Calculated properties

Y4PoTe5 (F222) by r²SCAN+rVV10 => calculated density 5.71 g/cm3, E_compound − E_competing phases 1 meV/atom, atomisation energy per atom 4.86 eV atom⁻¹